Simulation summary

Calculations on cubic sodium silver aluminum fluoride NaAg₂AlF₆ (No. 225) (at 1.5 GPa) with PET-OMat-S (machine-learned potential) yield an atomic volume of 12.8 Å^3/atom.